First-principles data

monoclinic AgGaNiPd (space group Cm, #8)
functional: DFT (LDA)
remark: doubtful: it includes the strain energy of another functional's geometry
ΔEf: -0.13 eV atom⁻¹

Pb2ZrNbO6 (space group P4/mmm), at 12 GPa
functional: DFT-PBEsol
density of electronic states g(E) within roughly 0.2 eV on either side of the Fermi level: 0.405 states/eV per atom

orthorhombic antimony selenide (Sb2Se3) (space group Pnma, #62), under uniaxial strain of +1.5% in the [010] direction
functional: MACE-MPA-0+D3(BJ) (machine-learned potential)
energy difference ΔE with respect to the unstrained lattice: 0.751 meV/atom
axial stress under uniaxial loading (tensile positive): 0.574 GPa

TaW2N3 (space group P-6m2)
functional: PET-OMat-S (machine-learned potential)
lowest zone-centre optic mode frequency (negative when imaginary): 77.19 cm-1

rhombohedral PdRu3Li3O8 (space group R-3m, #166)
functional: PET-OMat-S (machine-learned potential)
average volume per atom: 10.4 Å^3/atom

trigonal MoNb2TiN4 (space group P3m1, #156), +1% biaxial strain parallel to (11-20)
functional: PET-MAD-S 1.6 (machine-learned potential)
average volume per atom: 10.5 Å^3/atom

WReTe3S, sheet
functional: WC
density of electronic states g(E) within roughly 0.2 eV on either side of the Fermi level: 0.345 states/eV per atom

rutile SnO2 (space group P42/mnm), +1.2% biaxial strain in the (110) plane
functional: DFT-PBE
mean biaxial stress (tension positive): 4.852 GPa